Simulation summary

With r²SCAN, we obtain for (101̄0) cleavage with Al replacing Ga atoms at the fracture plane in gallium nitride (space group P6₃mc, No. 186) (wurtzite phase, Al areal density 1.51 nm⁻² (1 per 4 in-plane primitive cells), neutral supercell, cleavage plane between atomic layers separated by 1.84 Å, mixed Ga/N termination on each side, Al on the relaxed cleavage surface) (remark: may be a surface state) a vacuum-referenced binding energy of the highest occupied state of the Al-bearing face of 5.79 eV.
Calculations on the (110) surface of ceria (space group Fm3̄m, No. 225) (fluorite structure, 15.4 Å thick slab, relaxed (1×1) surface cell, cleaved between atomic planes 1.92 Å apart, Ce/O-terminated on both sides) with r²SCAN (remark: may depend on the slab's thickness; may be a surface state) yield a binding energy of the highest occupied state relative to the vacuum level of 5.07 eV.